First-principles data

optB88-vdW//r2SCAN+rVV10 predicts that the reaction O-H* + AlH3(NMe3) → O-AlH2(NMe3)* + H2 (AlH3(NMe3) = trihydrido(trimethylamine)aluminium) at a full inhibitor layer of (dimethylamino)trimethylsilane (bound by SiMe3(NMe2) + H* → SiC3H9* + C2H7N; 2.8 per nm²) on amorphous SiO2 with 4.1 OH per nm² (1.45 nm² cell) (remark: not checked against measurements; one patch of a glass that a learned potential made; the slab has a lower form) has an apparent barrier (transition state vs. separated reactants) of 0.61 eV, an E_TS − E_IS, with the adsorbed state as initial state (IS) of 1.21 eV, a change in transition-state energy on inhibition, inhibited minus uninhibited, most favourable site on each surface of 1.51 eV, a reaction energy from the separated reactants to the adsorbed products of -0.99 eV and an overall reaction energy, separated reactants to separated products of -0.85 eV.
r2SCAN+rVV10 gives the reaction AlMe3 → AlMe2* + Me* (AlMe3 = trimethylaluminium) at a full inhibitor layer of aniline (bound by aniline → C6H6N* + ½ H2; 2.7 per nm²), less one molecule per cell, on bare W(110) surface (supercell area of 1.48 nm²) (remark: not checked against measurements) an apparent barrier (transition state vs. separated reactants) of -1.97 eV, an E_TS − E_IS, with the adsorbed state as initial state (IS) of 0.11 eV and a reaction energy from the separated reactants to the adsorbed products of -2.33 eV.
r2SCAN+rVV10 gives the reaction HfCp(NMe2)3 → C11H22HfN3* + H* (by C-H scission; HfCp(NMe2)3 = (cyclopentadienyl)tris(dimethylamido)hafnium) at a full inhibitor layer of octylphosphonic acid (bound by OctPO3H2 → PC8H18O3* + ½ H2; 5.7 per nm²) on bare Ru(0001) surface (supercell area of 1.57 nm²) (remark: not checked against measurements; a structure isn't fully relaxed; a surface atom is drawn up, over an unknown barrier; from a constrained structure, not a true saddle) an apparent barrier (transition state vs. separated reactants) of 8.55 eV, an E_TS − E_IS, with the adsorbed state as initial state (IS) of 9.05 eV and a change in transition-state energy on inhibition, inhibited minus uninhibited, most favourable site on each surface of 11.61 eV.
optB88-vdW//r2SCAN+rVV10 gives the reaction C8H17S* + H2 → OctSH + H* at a full inhibitor layer of 1-octanethiol (bound by OctSH → C8H17S* + ½ H2; 5.6 per nm²) on TiN(100) (clean surface) (supercell area of 1.78 nm²) (remark: r2SCAN+rVV10 missed its lab check on layers' densities and losses; a higher saddle may lie on the way) an apparent barrier (transition state vs. separated reactants) of 1.12 eV and a maximum barrier from a local minimum on the reaction path of 0.61 eV.
optB88-vdW//r2SCAN+rVV10 gives the reaction Mo(CO)6 → Mo(CO)5* + CO* at a full inhibitor layer of octylphosphonic acid (bound by OctPO3H2 → PC8H18O3* + ½ H2; 5.9 per nm²), less one molecule per cell, on bare Mo(110) (1.54 nm² cell) (remark: not checked against measurements; other bonds change too; the inhibitors move aside, over an unknown barrier; the reference layer relaxed to a lower form; the top may be a constrained point on the way into the layer) an apparent barrier (transition state vs. separated reactants) of 4.27 eV and a change in transition-state energy on inhibition, inhibited minus uninhibited, most favourable site on each surface of 8.59 eV.
r2SCAN+rVV10 gives the reaction RuO4 → Ru* + O* + O* + O* + O* (in which further bonds part too) on bare Ta(110) (1.23 nm² cell) (remark: this method missed its lab check on barriers; a higher saddle may lie on the way; a structure isn't fully relaxed; other bonds change too) an apparent barrier (transition state vs. separated reactants) of -14.48 eV and a maximum barrier from a local minimum on the reaction path of 0.01 eV.
r2SCAN+rVV10 gives the reaction RuO4 → RuO4* (between the inhibitors) at a full inhibitor layer of butyltrihydroxysilane (bound by Si(nBu)(OH)3 → SiC4H11O3* + ½ H2; 5.4 per nm²), less one molecule per cell, on bare Cu(111) surface (supercell area of 1.48 nm²) (remark: not checked against measurements; the inhibitors move aside, over an unknown barrier; the reference layer relaxed to a lower form; the top may be a constrained point on the way into the layer) an apparent barrier (transition state vs. separated reactants) of -0.63 eV and an E_TS − E_IS, with the adsorbed state as initial state (IS) of 0.17 eV.
ωB97M-V//r2SCAN+rVV10 predicts that the reaction O-H* + Hf(NMe2)4 → O-Hf(NMe2)3* + HNMe2 (Hf(NMe2)4 = tetrakis(dimethylamido)hafnium) at a full inhibitor layer of 1,2-ethanedithiol (bound by ethanedithiol + OH* → C2H5S2* + H2O; 3.3 per nm²) on amorphous HfO₂ with 6.7×10¹⁴ OH/cm² (supercell area of 1.19 nm²) (remark: not checked against measurements; from a constrained structure, not a true saddle; one patch of a glass that a learned potential made) has an apparent barrier (transition state vs. separated reactants) of 0.65 eV, an E_TS − E_IS, with the adsorbed state as initial state (IS) of 1.66 eV and a change in transition-state energy on inhibition, inhibited minus uninhibited, most favourable site on each surface of 2.78 eV.